Calculated properties

Crystal & Symmetry & Functional & Remark & Heat of formation [eV/atom] \\
\hline
As4V & C2/c, No. 15 & PET-OMat-S (machine-learned potential) & - & -0.09 \\
Li4CuNCl2 & Immm & DFT-HSE06 & - & -1.12 \\
LaP2Ti & R-3m, No. 166 & DFT-PBEsol & - & -1.30 \\
BiGaS2 & P2/c, No. 13 & DFT (LDA) & - & -0.55 \\
MgPb2Sn3Te6 & C2/m, No. 12 & DFT (LDA) & doubtful: it includes the strain energy of another functional's geometry & -0.34 \\
Cd2SeTe4Zn3 & R3m, No. 160 & r2SCAN+rVV10 & doubtful: it includes the strain energy of another functional's geometry & -0.55 \\
Cd3HgS3Se & R3m, No. 160 & DFT-PBEsol & - & -0.51 \\
NbNiTa & Fmmm, No. 69 & DFT (LDA) & doubtful: it includes the strain energy of another functional's geometry & -0.20 \\